{"compound": "VMoIrRh", "space_group": "Pmmm", "method": "DFT-LDA", "formation energy [eV per atom]": -0.35}
{"compound": "hexagonal vanadium monoselenide", "space_group": "No. 194", "system": "+2% uniaxial strain along [0001], other dimensions held", "method": "MACE-MPA-0 (machine-learned potential)", "remark": "not the ground state; without LO-TO splitting", "highest zone-center phonon [cm⁻¹]": 197}
{"compound": "trigonal GaAl5P3As3", "space_group": "No. 156", "method": "PET-OMAD-S (machine-learned potential)", "bulk modulus [GPa]": 74}
{"compound": "Au5AgZn", "space_group": "P4/mmm", "method": "PBEsol+D3(BJ)", "theoretical band gap [eV]": 0.00}
{"compound": "rhombohedral tellurium trioxide", "space_group": "No. 167", "system": "+1.6% biaxial strain in the (10-10) plane, other dimensions held", "method": "GGA-PBEsol", "lowest optical phonon at the zone centre (negative if imaginary) [cm⁻¹]": 189.6}
{"compound": "Sb4Te4I3Cl", "space_group": "Cm", "method": "PBEsol+D3(BJ)", "theoretical smallest direct gap [eV]": 0.584}
{"compound": "In4BiSb2Se", "space_group": "I-42m", "method": "SevenNet-0 (machine-learned potential)", "elastic Debye temperature [K]": 124.8}
{"compound": "orthorhombic Pd2Ag2Al", "space_group": "No. 69", "method": "r²SCAN-L", "theoretical band gap [eV]": 0.00}
{"compound": "orthorhombic CdHg2Te2Se", "space_group": "No. 36", "method": "PET-OMAD-S (machine-learned potential)", "volume [Å³ per atom]": 32.4}
{"compound": "CsYHgF6", "space_group": "P312", "system": "+2% uniaxial strain along [0001]", "method": "PET-MAD-S 1.6 (machine-learned potential)", "energy relative to the unstrained cell [meV/atom]": 0.447, "uniaxial stress, positive in tension [GPa]": 0.318}
{"compound": "monoclinic ordered K0.5Rb1.5GeAs2", "space_group": "No. 8", "method": "rSCAN", "remark": "doubtful: it includes the strain energy of another functional's geometry", "formation energy [eV per atom]": -0.50}
{"compound": "tetragonal YScIn2N4", "space_group": "No. 123", "system": "+2.4% biaxial strain in the (001) plane", "method": "GGA-PBEsol", "volume [Å³ per atom]": 13.1}